Calculated properties

compound  space group  theory  remark  result
orthorhombic Cu3SiO4  Cccm  r2SCAN+U+rVV10  -  maximum local magnetic moment 0.68 μ_B; saturation magnetization 0.00 T; energetic preference for ferromagnetism over the lowest-lying alternative ordering -18 meV per magnetic atom
triclinic BaRhHf7O16  P1  r2SCAN0  the magnetic order is undecided  maximum local magnetic moment 0.67 μ_B; saturation magnetization 0.04 T